Simulation summary

[phonons alone in PBEsol, with the spins held in order, at 300 K] L12 CoPt3: phonon-limited electron MFP at 300 K = 11.6 nm, phonon contribution to the electrical resistivity at 300 K = 7.67 μΩ-cm
[phonons alone in PBEsol, with the spins held in order, at 300 K] Fe6AlGe (P4/mmm): phonon-limited electron MFP at 300 K = 23.3 nm, phonon contribution to the electrical resistivity at 300 K = 17.92 μΩ-cm
[phonons alone in PBEsol, with the spins held in order, at 300 K] Fe1 Mn2 Sn3 (Cmmm) (remark: relaxed again to a volume 8% smaller than its try's): phonon-limited electron MFP at 300 K = 7.2 nm, phonon contribution to the electrical resistivity at 300 K = 37.01 μΩ-cm
[phonons alone in PBEsol, with the spins held in order, at 300 K] Au1 Cr1 Te4 (P2/m): phonon-limited electron MFP at 300 K = 8.7 nm, phonon contribution to the electrical resistivity at 300 K = 101.68 μΩ-cm